{"compound": "HfSSe", "space_group": "C2/m", "method": "PET-OMat-S+D3(BJ) (machine-learned potential)", "remark": "without LO-TO splitting", "maximum zone-center phonon frequency (no LO-TO splitting) [cm⁻¹]": 310}